1. Ga₂Ir₂LaSr (space group P-3m1), copper at the iridium position (CuIr), substitution level 1/8: r2SCAN meta-GGA length of lattice vector a 4.294 Å, lattice constant c 8.639 Å, average distance from the dopant site to its 3 nearest neighbors 2.488 Å, relative change in volume per atom -0.006 %
2. Zn₅Cd₂MgO₈ (space group Pm): r2SCAN meta-GGA formation energy per atom -1.67 eV per atom
3. Sn (space group P63/mmc), (0001) surface, 3.8 Å film, hydrogen-capped: PBEsol+D3 calculated band-gap energy 0.68 eV [measured: bulk Sn (α (gray tin), Fd-3m): band gap = 0.0 eV (zero-gap)]
4. TlLi₂I₃ (space group P-4m2): r2SCANh calculated maximum gap around the Fermi energy 3.839 eV, calculated energy separation between the highest filled and lowest empty states 3.839 eV
5. IrMgP (space group Pnma): OFR2 density of states N(E) averaged over approximately EF ± 0.4 eV 0.328 states/eV per atom
6. In2AlGaSe6 (space group P1): DFT (PBEsol) volume per atom 26.5 Å³ per atom
7. SnW₄S₁₀ (space group Cm), 2D sheet, 1 layer thick: HSE06+D3(BJ) calculated lowest direct band-gap energy E_dir 0.317 eV
8. Ag₂LaSi₂ (space group I4/mmm), (1 0 0) face, 6.4 Å slab: r2SCAN+D3(BJ)+SOC (remark: doubtful) density of states N(E) averaged over approximately EF ± 0.2 eV 0.441 states/eV per atom
9. InZnCo₂Ir₂Hf₂ (space group P-4m2): r2SCAN meta-GGA density of states N(E) averaged over approximately EF ± 0.4 eV 0.358 states/eV per atom, spin polarisation in the vicinity of the Fermi level 28.51 %, maximum local spin moment 1.127 μ_B
10. Au3Ge2 (space group P-1), (110) surface, 8.9 Å film: HSE06 hybrid DFT (remark: doubtful: it includes the strain energy of another functional's geometry) surface formation energy 0.56 J m-2
11. ScHCl (space group R-3m), 2D sheet, 2-layer: DFT-LDA density of states N(E) averaged over approximately EF ± 0.2 eV 0.211 states/eV per atom
12. AlRu₂Ce₂ (space group Cmce), (1 1 0) face, 10.1 Å slab: SG4 (remark: doubtful: the cells may differ in a second way, such as a distortion that only some of them made, so their differences needn't come from the stated change) density of states N(E) averaged over approximately EF ± 0.2 eV 1.520 states/eV per atom
13. PtVSnS₆ (space group Cm): MGGAC maximum local spin moment 1.216 μ_B
14. La2HfZrO7 (space group Imma): HSE06 hybrid DFT length of lattice vector a 7.616 Å, unit-cell parameter b 7.619 Å, lattice constant c 10.77 Å
15. Rh₄CoFe₃As₈ (space group Cm): PET-OMat-S (machine-learned potential) bulk modulus B 147 GPa
16. Cd5Zn2Se2Te5 (space group R3m), S substituting for Te (site 1 of 5), 1 in 15: TASK calculated maximum gap around the Fermi energy 1.486 eV, calculated energy separation between the highest filled and lowest empty states 1.486 eV
17. Zn₂RuTi₃ (space group P4/mmm): DFT-LDA density of states N(E) averaged over approximately EF ± 0.2 eV 0.473 states/eV per atom
18. MgSc2Se (space group R-3m), (11-20) surface, 7.2 Å film: r2SCAN+D3(BJ)-ATM calculated band-gap energy 0.00 eV
19. Pd₂PtGe₄ (space group R-3m), (11-20) face, 7.9 Å slab: DFT (PBEsol) E_vac − EF 4.69 eV
20. GaInYLa, (110)-oriented slab, thickness ≈ 8 Å, Pb substituted for the outermost In: DFT (PBEsol) density of states N(E) averaged over approximately EF ± 0.2 eV 0.923 states/eV per atom
21. BaGe₇As₆P₆ (space group P-1): SevenNet-l3i5 (machine-learned potential) G_VRH 15.36 GPa, Young's modulus (Voigt–Reuss–Hill average) 39.40 GPa, maximum zone-centre phonon frequency ω_max of the modelled cell 320.9 1/cm, ΔE_mix vs. R-3 BaGe₇P₁₂ and R-3 BaGe₇As₁₂ 21.94 meV atom⁻¹, Poisson's ratio from the Hill-averaged bulk and shear moduli 0.283, polycrystalline P-wave velocity 3.379 km s⁻¹
22. NiRhSi₂ (space group P4mm), antimony at the silicon position (SbSi) (next to 4 Ni, 2 Rh and 4 Si), substitution level 1/16: DFT (PBEsol) substitutional energy 1.47 eV
23. AlPt₂Ti (space group P4/mmm), (1 1 0) face, 6.0 Å slab: HISS+SOC E_vac − EF 4.59 eV
24. ThCr2Si2-type Rh₂SrAs₂, (1 0 1) face, 11.4 Å slab: HISS calculated band-gap energy 0.00 eV
25. ZrNbAlC (space group P63mc), Ge substituting for Al, 1 in 8: r2SCAN meta-GGA length of lattice vector a 3.194 Å, lattice constant c 14.23 Å, average distance from the dopant site to its 12 nearest neighbors 3.054 Å, relative change in volume per atom -0.582 %
26. Zr2GaC (space group P63/mmc), (11-20) surface, 8.2 Å film: SevenNet-0 (machine-learned potential) surface formation energy 1.72 J m-2
27. NaRb₂As (space group P6₃/mmc), tin at the arsenic position (SnAs), substitution level 1/8: HSE06 hybrid DFT (remark: doubtful: it includes the strain energy of another functional's geometry) substitutional energy 1.66 eV
28. Au₂Pd₅V (space group I4/mmm), (1 0 0) face, 7.9 Å slab: HSE06 hybrid DFT calculated band-gap energy 0.00 eV
29. In₃Zn₈La₃ (space group C2/m), lead at the indium position (PbIn) (8-fold site), substitution level 1/6: DFT (PBEsol) density of states N(E) averaged over approximately EF ± 0.4 eV 0.520 states/eV per atom
30. Zn₂Hg₃Se₂Te₃ (space group Cm): PET-OMAD-S (machine-learned potential) formation energy per atom -0.28 eV per atom
31. ScNa₂O₆I (space group R-3), (11-20) face, 11.0 Å slab: MACE-MPA-0 (machine-learned potential) surface formation energy 1.13 J m-2
32. Zn₂Cd₂SeTe₃ (space group C2), sulfur at the tellurium position (STe) (site 1 of 2), substitution level 1/12: DD-RSH-CAM calculated maximum gap around the Fermi energy 1.938 eV, calculated energy separation between the highest filled and lowest empty states 1.938 eV